Calculated properties

compound	space group	system	functional	remark	substitution energy [eV]
gallium antimonide	I4̄m2, #119	Te atom occupying a Sb lattice site, under +3% of biaxial strain in the (001) plane, 1 in 16	PBE	doubtful: it includes the strain energy of another functional's geometry	0.02
Mg2GeHfO6	R3	Al substituting for Hf, 1 in 4	r2SCAN	doubtful	4.19
Sn2SSe3	P2/m	P substituting for S, 1 in 4	PBE+D3(BJ)	doubtful	1.88
Al₃P₂As	P3m1, #156	Se atom occupying a P lattice site (site 4 of 4), 1 in 16	PBE	-	0.77